adsorbed F atom on AlN(10-10) with every outermost Al capped by one OH and every outermost N by one H, coverage 1.08 per nm²
functional: ωB97M-V//r²SCAN+rVV10
remark: not checked against measurements; the surface is metastable, as it has a lower form; a bond of the surface opens
adsorption energy, negative when adsorption is favourable: -1.83 eV
adsorption energy referenced to half a gas-phase F2 molecule: -1.02 eV

NF3 adsorbed on germanium (100)-(2×1) terminated with one Cl per dimer atom, coverage 0.78 per nm², intact
functional: rev-vdW-DF2//r²SCAN+rVV10
remark: not checked against measurements; at best metastable, as a reacted form is lower in r2SCAN+rVV10
adsorption energy, negative when adsorption is favourable: -0.12 eV

tBuOH adsorbed on α-quartz SiO2(0001) with 9.7 geminal silanols per nm², coverage 0.70 per nm², intact
functional: r²SCAN+rVV10
remark: this method missed its lab check
adsorption energy, negative when adsorption is favourable: -0.76 eV

BuNH2 adsorbed on Co(0001), with a full layer of H in fcc hollows, coverage 1.19 per nm², intact
functional: vdW-DF2
remark: not checked against measurements
adsorption energy, negative when adsorption is favourable: -0.47 eV